| crystal | symmetry | theory | result |
|---|---|---|---|
| Br₆InMgRb | P-31c | r2SCAN+rVV10 | Rb 4p orbital occupancy per atom 6.0; occupied Rb 4p band centre relative to the VBM -8.91 eV; In 5s orbital occupancy per atom 0.9; occupied In 5s band centre relative to the VBM -5.35 eV; In 5p orbital occupancy per atom 1.5; Br 4p orbital occupancy per atom 5.5 |
| K2U3N6 | C2/m | r2SCAN meta-GGA | K 3p orbital occupancy per atom 6.0; occupied K 3p band centre relative to the VBM -14.92 eV; U 6d orbital occupancy per atom 1.8; occupied U 6d band centre relative to the VBM -3.58 eV; U 5f orbital occupancy per atom 2.6; occupied U 5f band centre relative to the VBM -1.81 eV |
| CuFeIr₂ | C2/m | r2SCAN meta-GGA | Fe 3d orbital occupancy per atom 6.5; centre of gravity of the occupied Fe 3d states with respect to the Fermi energy -3.52 eV; Ir 5d orbital occupancy per atom 8.0; centre of gravity of the occupied Ir 5d states with respect to the Fermi energy -3.41 eV; Cu 3d orbital occupancy per atom 9.7; centre of gravity of the occupied Cu 3d states with respect to the Fermi energy -2.99 eV |
| IrRhScY | F-43m | r2SCAN meta-GGA | Y 4d orbital occupancy per atom 2.2; centre of gravity of the occupied Y 4d states with respect to the Fermi energy -2.91 eV; Sc 3d orbital occupancy per atom 1.7; centre of gravity of the occupied Sc 3d states with respect to the Fermi energy -2.54 eV; Rh 4d orbital occupancy per atom 8.4; centre of gravity of the occupied Rh 4d states with respect to the Fermi energy -2.55 eV |
| LaMo₄O₁₄Y₃ | P-1 | r2SCAN+U | Mo 4d orbital occupancy per atom 3.7; occupied Mo 4d band centre relative to the VBM -3.99 eV; O 2p orbital occupancy per atom 4.9; occupied O 2p band centre relative to the VBM -4.05 eV |
| SbSc₄SnTe₂ | P2/m | r2SCAN+rVV10 | Te 5p orbital occupancy per atom 4.7; centre of gravity of the occupied Te 5p states with respect to the Fermi energy -4.21 eV |
| C₂H₈NO₂P | P2₁/c | r2SCAN+rVV10 | O 2p orbital occupancy per atom 5.0; occupied O 2p band centre relative to the VBM -2.03 eV; N 2p orbital occupancy per atom 4.0; occupied N 2p band centre relative to the VBM -6.69 eV |
| ScSe | P6₃/mmc | r2SCAN meta-GGA | Sc 3d orbital occupancy per atom 1.9; centre of gravity of the occupied Sc 3d states with respect to the Fermi energy -3.06 eV; Se 4p orbital occupancy per atom 4.7; centre of gravity of the occupied Se 4p states with respect to the Fermi energy -4.87 eV |
| Ca₂CoGa₄Ge₂ | I4/mmm | r2SCAN meta-GGA | Ge 4s orbital occupancy per atom 1.5; centre of gravity of the occupied Ge 4s states with respect to the Fermi energy -8.24 eV; Ge 4p orbital occupancy per atom 3.4; centre of gravity of the occupied Ge 4p states with respect to the Fermi energy -2.47 eV |
| CCo₂GeSnY₂ | Cm | r2SCAN meta-GGA | Y 4d orbital occupancy per atom 2.1; Co 3d orbital occupancy per atom 7.8; centre of gravity of the occupied Co 3d states with respect to the Fermi energy -2.35 eV; Sn 5s orbital occupancy per atom 1.3; centre of gravity of the occupied Sn 5s states with respect to the Fermi energy -8.09 eV; Sn 5p orbital occupancy per atom 3.0 |
| K₃NpO₆Rb₂ | C2/m | r2SCAN meta-GGA | Np 5f orbital occupancy per atom 3.5; occupied Np 5f band centre relative to the VBM -1.58 eV; O 2p orbital occupancy per atom 4.8; occupied O 2p band centre relative to the VBM -1.39 eV |
| La₅NiO₁₆Re₃ | P-1 | r2SCAN+U | La 5d orbital occupancy per atom 1.1; occupied La 5d band centre relative to the VBM -5.04 eV; La 4f orbital occupancy per atom 0.2; occupied La 4f band centre relative to the VBM -3.96 eV; Ni 3d orbital occupancy per atom 8.2; occupied Ni 3d band centre relative to the VBM -4.58 eV |
| B₃Ba₃O₉V | R-3 | r2SCAN+U | Ba 5p orbital occupancy per atom 5.9; occupied Ba 5p band centre relative to the VBM -11.91 eV; V 3d orbital occupancy per atom 3.1; occupied V 3d band centre relative to the VBM -2.10 eV; B 2p orbital occupancy per atom 1.0; occupied B 2p band centre relative to the VBM -5.49 eV |
| BiO₅SiY | Pbca | r2SCAN meta-GGA | Si 3p orbital occupancy per atom 0.9; occupied Si 3p band centre relative to the VBM -3.83 eV; O 2p orbital occupancy per atom 5.1; occupied O 2p band centre relative to the VBM -2.22 eV |
| Br₂Cl₂SeTl₆ | C2/m | r2SCAN+rVV10 | Tl 6s orbital occupancy per atom 1.8; occupied Tl 6s band centre relative to the VBM -4.51 eV; Tl 6p orbital occupancy per atom 1.0; Se 4p orbital occupancy per atom 4.5; occupied Se 4p band centre relative to the VBM -1.58 eV; Br 4p orbital occupancy per atom 5.3 |
| Cu₂NaO₂ | Pnma | r2SCAN+U | Cu 3d orbital occupancy per atom 9.5; occupied Cu 3d band centre relative to the VBM -3.39 eV; O 2p orbital occupancy per atom 5.2; occupied O 2p band centre relative to the VBM -3.51 eV |